DFT results

Calculations on interstitial H near the interface of amorphous Al2O3 on β-Ga2O3(-201) (0.0 Å into the β-Ga2O3 from interface 2, bonded to 1 O at charge +1, bonded to 1 Ga at charge -1) with HISS (remark: one site in one model; one charge is only metastable; the H stays a proton, with its electrons on the stack's own atoms; the same calculation in HSE06 missed its lab check) yield a transition level above valence band of β-Ga2O3 (+1/0) of 5.86 eV.